At the r2SCAN+rVV10 level, SiH2(NHtBu)2 adsorbed on Mo(110), with half a layer of O in threefold hollows (2×1) (coverage 0.55 per nm², intact) (remark: at best metastable, as a reacted form is lower in r2SCAN+rVV10) shows a shortest bond from adsorbate H to surface Mo of 1.92 Å, a shortest hydrogen bond (N-H···O, from the adsorbate's H to the acceptor) of 1.96 Å, a largest change in Si-H bond length on adsorption of 0.096 Å, a largest change in C-N bond length on adsorption of 0.040 Å and a largest change in Si-N bond length on adsorption of -0.022 Å.